| compound | symmetry | case | method | result |
|---|---|---|---|---|
| monoclinic BaSeF | No. 12 | temp. 300 K | r2SCAN+rVV10 | frequency below which phonons contribute 50% of κ_L 51 cm^-1; frequency below which phonons contribute 90% of κ_L 106 cm^-1 |
| trigonal MnInMoF6 | No. 163 | temp. 300 K | r2SCAN+U | κ_L ∥ a (within one 100 nm grain) 0.98 W m⁻¹ K⁻¹; lattice contribution to the thermal conductivity along b within one grain of size 100 nm 0.98 W m⁻¹ K⁻¹; c-axis κ_ph within one 100 nm crystallite 0.43 W m⁻¹ K⁻¹ |
| orthorhombic tungstia | No. 19 | conduction electrons | HSE06+SOC | largest ratio of power factor to scattering time at 300 K 13 ×10¹⁰ W/(m K² s); largest ratio of power factor to scattering time at 600 K 30 ×10¹⁰ W/(m K² s); largest ratio of power factor to scattering time at 900 K 58 ×10¹⁰ W/(m K² s) |
| primitive tetragonal DyRh4B4 | - | - | r2SCAN | percent change in lattice parameter a per 1% change in volume 0.33; relative change in cell parameter c (%) for a relative volume change of 1% 0.34 |
| YbIn2 | P63/mmc | - | r2SCAN | plasma frequency ω_p 2.4 eV; rms electron speed at E_F 0.46 ×10⁶ m/s; sum of the spin-up and spin-down DOS at the Fermi energy 0.28 per eV per atom; total e–ph coupling constant 0.09; electron-phonon coupling parameter for transport 0.10; phonon energy at which the cumulative transport electron-phonon coupling reaches half its total 9.6 meV |
| columbite cobalt(II) niobate | - | - | r2SCAN+U | u_rms(Co) along a at 298 K 0.078 Å; square root of the b-axis mean-square displacement of Co at 298 K 0.074 Å; u_rms,∥c(Co, 298 K) 0.068 Å; u_rms(Nb) along a at 298 K 0.063 Å; square root of the b-axis mean-square displacement of Nb at 298 K 0.063 Å; u_rms,∥c(Nb, 298 K) 0.059 Å |
| rhombohedral AgScSeS | No. 160 | - | r2SCAN | refractive index n_⊥ for polarisation normal to c 2.834; refractive index for light polarized along the c axis 2.822 |
| Ni20Ga3B6 | Fm-3m | - | r2SCAN | Ni-projected mean phonon frequency 218 cm^-1; Ga-projected mean phonon frequency 160 cm^-1; B-projected mean phonon frequency 516 cm^-1 |